First-principles data

At the DFT (PBEsol) level, Zr4C3N (space group Pm-3m) shows a mass per unit volume of 6.884 g/cm3, an average nearest-neighbour interatomic distance of 2.321 angstrom, a lattice parameter a of 4.643 angstrom and an average nearest-neighbor distance at the 6-coordinate Zr site of 2.321 angstrom.
According to DFT (r2SCAN), O4 Si1 Sn1 (space group #164) has a mass per unit volume of 2.674 g/cm3, an average nearest-neighbour interatomic distance of 1.728 angstrom, a lattice parameter a of 5.538 angstrom, a c lattice constant of 9.859 angstrom and an average nearest-neighbor distance at the 4-coordinate Sn site of 1.874 angstrom.
According to DFT (PBE), PbTe (space group P63/mmc) has a mass per unit volume of 7.770 g/cm3, an average nearest-neighbour interatomic distance of 3.298 angstrom, a lattice parameter a of 4.559 angstrom, a c lattice constant of 7.949 angstrom and a min. NN distance for Pb of 3.298 angstrom. Measurements on PbTe (Fm-3m) find a density of 8.2379 g/cm³ (single crystal, 303.2 K).
At the DFT (LDA) level, Pb₃HfSn₂O₉ (lead hafnium tin oxide) (space group #65) shows a mass per unit volume of 9.809 g/cm3, an average nearest-neighbour interatomic distance of 2.162 angstrom, a lattice parameter a of 5.722 angstrom, a unit-cell edge length b of 17.20 angstrom, a c lattice constant of 4.066 angstrom and an average nearest-neighbor distance at the 6-coordinate Sn site of 2.025 angstrom.